Simulation summary

the gas-phase dissociative ionization e⁻ + MnCp2 → MnCp + Cp⁺ + 2 e⁻ was studied in ωB97M-V//ωB97X-D3(BJ) (remark: not checked against measurements; a ground state's spin is unsure), where its Eth (thermochemical, 0 K) equals 11.37 eV.

a complex of one Hf-site Y dopant and one O vacancy at the (011)-oriented head-to-tail 90° domain wall of polar orthorhombic HfO2 (Pca21) (a twin that exchanges b and c, by the operation (a,c,b), charge +1, defect at (0, 0, 0) and (0.25, -0.25, -0.25) of the non-polar parent's cell, 3-fold O site, one defect per 74 Å² of wall) was studied in PBEsol on r2SCAN+rVV10 geometries (remark: not checked against measurements; the periodic cell distorts the wall's potential step; uncorrected for its images' field, which can attract the wall), where its absolute difference in defect energy between the two domains equals 0.000 eV.

An O atom (bonded to 1 H at 0.97 Å, 1 Ti at 2.00 Å and 1 Hf at 2.39 Å; bonded to the added H; 2.1 Å into the amorphous HfO2 from the electrode's outer plane) at interstitial H (2.4 Å into the amorphous HfO2 from the electrode's outer plane) in a stack of amorphous HfO2 between TiN(001) electrodes with 5.2 more O per nm² was studied in r2SCAN ΔSCF (remark: atoms' shifts narrowly missed their lab check; one small model of the interface; the stack has a lower, rebuilt form; the oxide's binding energies are probably too high), where its XPS binding energy of O 1s with respect to the Fermi level, calibrated to a single experimental line equals 531.16 eV.

the gas-phase reaction CdEt → Cd + Et was studied in a collision-limit estimate on ωB97M(2)//PBE0-D3(BJ) (remark: not checked against measurements), where its log10(k∞,max/s⁻¹) at 200 °C equals 12.8.

Os on Rh's site at the 1/2⟨110⟩ edge dislocation in Rh (space group Fm-3m) (Burgers vector 1/2⟨110⟩, line along ⟨112⟩, glide plane (111), one defect per 9.3 Å of line) was studied in PBEsol, where its dNN(Os) at the dislocation core equals 2.56 Å, its q_Löwdin(Os) at the dislocation core equals 0.26 e, its core-centre distance of the minimum-energy site equals 1.3 Å and its excess Voronoi cell volume at its preferred segregation site in the solute-free core equals 4.7 %.

Within optB88-vdW//r2SCAN+rVV10, the reaction Mo(CO)6 → Mo(CO)5* + CO* at a full inhibitor layer of methanesulfonic acid (bound by MeSO3H → CH3SO3* + ½ H2; 5.9 per nm²), less one molecule per cell, on bare Mo(110) (1.54 nm² cell) (remark: not checked against measurements; the reference layer relaxed to a lower form) is found to have a ΔEr for forming the adsorbed products from the non-interacting reactants of 0.02 eV.

Within HSE06-D3(BJ)//r2SCAN+rVV10, the etch step HCl(g) → Cl (on 2 Hf) + H (on 1 O) (HCl splitting its H-Cl bond, starting over Hf and O) on bare monoclinic HfO2(001) (1.06 nm² cell) (remark: not checked against measurements; the surface is metastable, as it has a lower form) is found to have a reaction energy referenced to the separated reactants of -2.38 eV.

Within HSE06, H on O's site in rhombohedral LaAlO3 (space group R-3c) is found to have a closest hydrogen–aluminum distance, charge state +1 of 2.00 Å and a H displacement from the ideal lattice site, charge state +1 of 0.01 Å.

Within r2SCAN-D4//ωB97X-D3(BJ), bond breaking in a free MoS molecule to give neutral Mo and S atoms (remark: not checked against measurements) is found to have a 0 K bond dissociation energy of 3.83 eV.

Within HSE06 on r2SCAN+rVV10 geometries, Y in place of Zr paired with a vacancy of O at the 180° domain wall on (010) in polar orthorhombic (Pca21) ZrO2 (with the tetragonal pattern kept and the polar layers in register, charge +1, defect at (0, 0, 0) and (-0.25, -0.25, 0.25) of the non-polar parent's cell, 3-fold O site, one defect per 54 Å² of wall, wall moving with oxygen staying in its cation tetrahedron) (remark: not checked against measurements) is found to have a total barrier to moving the same area of domain wall with no defect present of 0.041 eV.

the gas-phase dissociation HfCl(OMe) → HfCl + OCH3 was studied in B2GP-PLYP-D3(BJ)//ωB97X-D3(BJ) (remark: not checked against measurements; the spin-orbit correction may lower a closed shell slightly too much; spin-contaminated), where its 0 K bond dissociation energy equals 5.51 eV.

the reaction NH3* + Cl* → NH2* + HCl* on Ni/Si-terminated NiSi(010) (axes b < a < c) was studied in harmonic transition-state theory on RPBE//rev-vdW-DF2 (remark: a lower minimum lies just before the saddle), where its log10(kf/s⁻¹) at 200 °C, per site at unit coverages equals 2.3, its log10(kf/s⁻¹) at 300 °C, per site at unit coverages equals 4.4 and its log10(kf/s⁻¹) at 400 °C, per site at unit coverages equals 5.9.

Within scalar-relativistic r2SCAN, an isolated pair of neutral O and Zr atoms (lowest electronic state found, positive if the Zr end is positive) is found to have a dipole moment function μ(R) at R = 0.15 Å of 2.76 D, a dipole moment function μ(R) at R = 0.2 Å of 2.51 D, a dipole moment function μ(R) at R = 0.25 Å of 0.22 D, a dipole moment function μ(R) at R = 0.3 Å of 0.40 D, a dipole moment function μ(R) at R = 0.35 Å of 0.59 D and a dipole moment function μ(R) at R = 0.4 Å of 0.92 D.

Within PBEsol, one adsorbed W atom on the bare (100) surface of MgO (remark: the same calculation in r2SCAN+rVV10 missed its lab check on barriers; assumes that the spin changes freely along the path) is found to have a lowest hopping diffusion barrier of 1.097 eV.

N2 adsorbed on Ru(0001) precovered with 5.9 NH per nm² (1.02 nm² cell) was studied in optB88-vdW//rev-vdW-DF2 (remark: the same calculation in rev-vdW-DF2 missed its lab check on clean surfaces), where its adsorption energy E_ads (negative = bound) equals -0.83 eV and its weakening of adsorption relative to the clean surface (positive if weaker) equals -0.10 eV.

A cobalt substitutional on gallium (Co_Ga) in ZnInGaO4 (space group No. 160) was studied in r2SCAN with HSE06 band edges (remark: less sure for a partly filled d or f shell; the host's gap may be too narrow; this method missed its lab check), where its charge-state transition level (+/0) referenced to the VBM equals 1.17 eV, its charge-state transition level (+/0) under the CBM equals 1.85 eV, its charge-state transition level (0/-) referenced to the VBM equals 2.48 eV and its charge-state transition level (0/-) under the CBM equals 0.54 eV.

a free-standing (101) film of 4 cation layers cut from anatase (I41/amd) TiO2 (2×1 cell, with 5 H2O taken up on each face per 39 Å² cell) was studied in r2SCAN+rVV10 (remark: not checked against measurements; some molecules are loosely bound and turn easily; sensitive to the arrangement of H), where its absolute vacuum-level difference between the two surfaces equals 0.02 eV and its change in ionization potential relative to the bare film (from the bulk VBM, averaged over both surfaces) equals -0.79 eV.

Ru 4-atom cluster supported on TiN(111) with a complete NH layer occupying the next layer of N sites (most stable 3D or vertical isomer) was studied in r2SCAN+rVV10 (remark: an idealized termination), where its shortest Ru-Ru bond length in the cluster equals 2.23 Å, its shortest interatomic distance to N in the surface equals 2.00 Å, its total Bader charge of the cluster equals 0.63 e, its net spin magnetization of the cluster by Hirshfeld partitioning equals 3.7 Bohr magnetons and its cluster–substrate binding energy excluding the relaxation of the detached cluster (positive = bound) equals 4.22 eV.

Within rev-vdW-DF2, H2O* → OH* + H* on Cu(111) is found to have an O–H distance in the transition state, breaking bond of 1.41 Å, a transition-state imaginary-mode wavenumber with immobile slab atoms, sign dropped of 1254 cm-1, a net atomic Bader charges summed over the adsorbate in the transition state of -0.44 e and a ΔZPE‡ (forward) of -0.22 eV.

an isolated pair of neutral Cl and La atoms (lowest electronic state found, relative to the separate atoms) was studied in scalar-relativistic Hartree-Fock (remark: not checked against measurements), where its pair interaction energy at an interatomic distance of 0.6 Å equals 957.7 eV, its pair interaction energy at an interatomic distance of 0.7 Å equals 580.7 eV, its pair interaction energy at an interatomic distance of 0.8 Å equals 378.7 eV, its pair interaction energy at an interatomic distance of 0.9 Å equals 257.4 eV, its pair interaction energy at an interatomic distance of 1 Å equals 177.4 eV and its pair interaction energy at an interatomic distance of 1.1 Å equals 122.1 eV.

Within HSE06 ΔSCF on r2SCAN+rVV10 geometries, a B atom (bonded to 3 F, and to N of the surface) of intact adsorbed BF3 on a-Si3N4 with 4.3 NH2/nm² and 4.3 NH/nm² (0.86 nm⁻² coverage) (remark: not checked against measurements; one small patch, and a learned potential made the glass; the surface is metastable, as it has a lower form) is found to have a XPS chemical shift of B 1s vs. B bonded to 3 F in BF3(g) of -5.03 eV.

wurtzite GaN with In on 16.7% of the cation sites ((0001) film at 0% biaxial strain, one quasi-random Ga40In8N48 cell, single domain) was studied in LDA (remark: not checked against measurements), where its elastic constant C11 equals 334 GPa, its elastic constant C12 equals 134 GPa, its elastic constant C13 equals 102 GPa, its elastic constant C33 equals 369 GPa and its elastic constant C44 equals 86 GPa.

Within binary-encounter-Bethe (BEB) theory on Hartree-Fock orbitals with an ωB97M-V threshold, gaseous HNEt2 (name: diethylamine) is found to have a peak value of the total electron ionisation cross-section Q_ion of 13.4 Å².

Within RPBE, interstitial O at the coherent interface of C54 TiSi2(001) with O-terminated α-quartz SiO2(0001) (one solute atom in 0.59 nm², cells matched 1:1 at the surfaces, in-plane twist 0.1°, SiO2 strains -2.9% and -3.4%, abc setting ordered shortest to longest) (remark: the same calculation in r2SCAN missed its lab check; an idealized interface, with no sites tried inside the SiO2; the fracture surfaces are metastable; the conductor would break within itself first; the bare oxygen-rich face may have a lower form) is found to have a Rice-Wang ΔW_sep per solute, solute retained on the cleaved TiSi2 surface (< 0 embrittling) of -1.07 eV.